{"formula": "nickel substituted for scandium at the coincidence-site-lattice (CSL) interface of Al3Sc(111) and Ti(0001)", "case": "A = 0.87 nm² per solute, coincidence lattice of 1:4 surface meshes, azimuthal rotation 0°, Ti strained by -1.6% and -1.6%", "xc": "RPBE", "remark": "the same calculation in r2SCAN missed its lab check; an idealized interface, with no sites tried inside the Ti; the conductor would break within itself first", "ΔW_sep per solute atom (Rice-Wang), solute on the Al3Sc fracture surface, negative for embrittlement [eV]": 0.62}
{"formula": "SrTiO3 in the amorphous state", "case": "reaction Ti-O + HF → Ti-F + H-O of one molecule with one Ti-O bond, one representative 1.78 Å bond forming angles of 99°, 108° and 133° at O, with 4 O ligands on the attacked Ti and 1 Ti and 3 Sr on the leaving O", "xc": "r2SCAN on r2SCAN+rVV10 geometries", "remark": "the same calculation in r2SCAN+rVV10 missed its lab check on reaction energies; a learned potential made the glass; other bonds change too; the search is unsure in glasses with a metal; the molecule splits at another bond first; the attacked bond doesn't fully break", "product-state energy with the free molecule plus empty glass as the zero of energy (negative = more stable) [eV]": -1.27}